Task: estimate the r²SCAN result for a La3Se4/In2AsP(001) Schottky contact.
Answer: interfacial energy σ 0.46 J m⁻²